According to DFT-PBEsol, Cd<sub>3</sub>Pb<sub>2</sub>STe<sub>4</sub> in R3m (on the lattice of Cd3Hg2STe4) has a minimum optical phonon frequency ω<sub>min</sub> at the Γ point (imaginary modes negative) of -30.37 cm^-1. According to DFT-PBEsol, HfNbZn6 in P4/mmm has a resistivity ρ at 300 K of 26.4 micro-ohm cm. According to DFT-HSE06, Au<sub>2</sub>ZnGeSe<sub>4</sub> in I-42m has a volume per atom of 24.7 A^3/atom. At the DFT (LDA) level, Pb<sub>2</sub>ZnSnTe<sub>4</sub> in R-3m shows a minimum optical phonon frequency ω<sub>min</sub> at the Γ point (imaginary modes negative) of -31.41 cm^-1.